W2ReN3 (P4/mmm)
functional: r²SCAN
bulk modulus: 382 GPa

K2Ga2GeAs4 (Ibam), gap: HSE06, wavelength: 808, thickness: 500
functional: r2SCAN with independent particles and HSE06's gap, where absorption reaches 1 per μm
remark: 0.90 eV above the gap
photon energy at which absorption reaches 1 per μm: 2.12 eV

Ti5Al2C3 MAX phase
functional: r²SCAN
formation energy: -0.85 eV/atom

CoRhGe2 (Pmn2_1)
functional: r²SCAN
shear modulus: 75 GPa
Young's modulus: 195 GPa

Y3Ni2Ge3Si (I41md)
functional: r²SCAN
magnetic moment: 0.00 μB/atom

FeCoAl2 (Fm-3m), no spin
functional: r²SCAN
shear modulus: 141 GPa
Young's modulus: 343 GPa

CaCo3O5 (Cmcm)
functional: r²SCAN
volume: 9.6 Å³/atom

ThCdTl2 (P4/mmm)
functional: r²SCAN
magnetic moment: 0.00 μB/atom

BaCaCdP2 (Cmc2_1)
functional: HSE
formation energy: -0.97 eV/atom

Zn2Fe(CN)6 (P-31m)
functional: r2SCAN+rVV10
density: 3.03 g/cm³
energy above competing phases: 245 meV/atom
cohesive energy: 5.42 eV/atom
lab value: Zn2Fe(CN)6 (phase not stated): density 1.85 g/cm³ (powder, 298 K)

HeZnTe (F-43m)
functional: HSE06 with spin-orbit coupling
band gap with spin-orbit coupling in HSE06: 2.27 eV
split-off energy of the valence edge in HSE06: 0.957 eV
spin splitting at the valence edge in HSE06: 0.000 meV
spin splitting at the conduction edge in HSE06: 11 meV
Rashba coefficient of the conduction edge in HSE06: 0.51 eV Å
share of the conduction edge's spins on one axis in HSE06: 50 %

CdPbPo2 (P2_12_12_1)
functional: r2SCAN+rVV10
formation energy: -0.26 eV/atom